Simulation summary

When Na$_{4}$Pa$_{3}$UN$_{8}$ in R$\bar{3}$m is calculated with r2SCAN meta-GGA, the minimum U–N interatomic distance is 2.28 angstrom, the minimum Pa–N interatomic distance is 2.30 angstrom and the minimum Na–N interatomic distance is 2.71 angstrom.

When PbPuV2O8 in C2/m is calculated with r2SCAN meta-GGA, the minimum V–O interatomic distance is 1.65 angstrom, the minimum Pu–O interatomic distance is 2.20 angstrom and the minimum Pb–O interatomic distance is 2.53 angstrom.

We ran r2SCAN meta-GGA on NiIrCu$_{14}$ in Amm2 and found that its NN Cu–Cu separation is 2.51 angstrom, its minimum Ni–Cu interatomic distance is 2.52 angstrom and its minimum Ir–Cu interatomic distance is 2.54 angstrom.

When Mn$_{4}$AuAlC$_{2}$ in P$\bar{6}$m2 is calculated with r2SCAN meta-GGA, the minimum Mn–C interatomic distance is 1.99 angstrom, the minimum Mn–Al interatomic distance is 2.68 angstrom and the minimum Mn–Au interatomic distance is 2.79 angstrom.

When Ca4Au5Si2 in P2/m is calculated with r2SCAN meta-GGA, the NN Si–Si separation is 2.30 angstrom, the minimum Au–Si interatomic distance is 2.48 angstrom, the NN Au–Au separation is 2.80 angstrom and the minimum Ca–Au interatomic distance is 3.05 angstrom.

We ran r2SCAN meta-GGA on Rb$_{2}$KZrOF$_{5}$ in I4mm and found that its minimum Zr–O interatomic distance is 1.86 angstrom, its minimum Zr–F interatomic distance is 2.06 angstrom, its minimum K–F interatomic distance is 2.51 angstrom and its minimum Rb–F interatomic distance is 3.07 angstrom.

We ran r²SCAN+rVV10 on FrRb$_{2}$Au$_{3}$Sb$_{2}$ in R$\bar{3}$m and found that its minimum Au–Sb interatomic distance is 2.66 angstrom, its NN Rb–Rb separation is 3.52 angstrom and its minimum Fr–Au interatomic distance is 4.11 angstrom.

When Ca$_{2}$PtCu$_{4}$Ge$_{3}$ in P$\bar{4}$m2 is calculated with r2SCAN meta-GGA, the minimum Cu–Ge interatomic distance is 2.36 angstrom, the minimum Pt–Cu interatomic distance is 2.51 angstrom and the minimum Ca–Cu interatomic distance is 3.10 angstrom.